Calculations on an adatom of Ni on free-standing monolayer 1T-HfSe2 with HSE06 hybrid DFT yield a highest accessible stable charge state q of 1 e and a q_min (stable charge states) of 0.00 e.

With DD-RSH-CAM, we obtain for interstitial chromium in cubic boron arsenide (remark: a lower state may be missing; this method missed its lab check) a highest stable charge q of 1 e and a q_min (lowest stable charge state) of 0.00 e.

Calculations on Au on Al's site in CuAu-ordered GaAlAs2 in P-4m2 (an ordered alloy) with DD-RSH-CAM yield a highest stable charge q of 1 e and a q_min (lowest stable charge state) of -2 e.

Calculations on interstitial Cu in HfZrO4 in P21 (an ordered alloy) with HSE06 hybrid DFT (remark: a lower state may be missing; the carriers may be the host's own; a further charge may be stable; this method missed its lab check) yield a highest stable charge q of 3 e and a q_min (lowest stable charge state) of -1 e.